First-principles data

Within r2SCAN+rVV10, the (001) surface plane of GaAsO₃ (No. 2) is found to have an E_surf of 0.1 J/m².
Within r2SCAN meta-GGA, Zr₈C₃Se₆ (No. 11) is found to have a B0 of 120 GPa.